With HSE06 hybrid DFT, we obtain for orthorhombic ScAgGaSn in Pmmm (remark: without LO-TO splitting) an ω_max(Γ) of 236 cm⁻¹.